Calculated properties

formula, symmetry, method, imaginary dielectric function ε2 (interband only) at 3 eV, imaginary dielectric function ε2 (interband only) at 5 eV
Ag8As, I4/mmm, DFT (r2SCAN), 5.7, 4.0